First-principles data

1. monoclinic HfO2, defect pair of substitutional Ca on the Hf site and substitutional S on the O site, charge -1, spin 1/2, on the O site with 3 Hf at a mean 2.08 Å, about C1 symmetry, nucleus: O with 3 Hf at 2.08 to 2.15 Å, 2.57 Å from the atom with the most spin: r2SCAN on HSE06 geometries (remark: this charge is never the stable one) net spin within the atom's Voronoi cell 0.033 electrons
2. 4H-SiC in P63mc, No. 186, defect pair of substitutional Sc on the Si site and a C vacancy, 4H polytype, charge 0, spin 1/2, on the hexagonal site of C and the quasi-cubic site of Si, about Cs symmetry, nucleus: C with 4 Si at 1.88 to 1.92 Å and 1 Sc at 2.91 Å, 1.88 Å from the atom with the most spin: r2SCAN on HSE06 geometries net spin within the atom's Voronoi cell 0.067 electrons